{"formula": "Ag2AlBa", "sg": "R-3m, No. 166", "case": "(11-20) surface, 11.4 Å thick layer", "xc": "HSE", "remark": "doubtful: it includes the strain energy of another functional's geometry", "γ_surf [J m⁻²]": 0.75}
{"formula": "ZnTe", "sg": "F-43m", "case": "(110) surface, 4.3 Å film", "xc": "HSE06@PBE", "calculated band-gap energy [eV]": 3.20, "experiment": "bulk ZnTe (F-43m): band gap = 2.3 eV (300 K)"}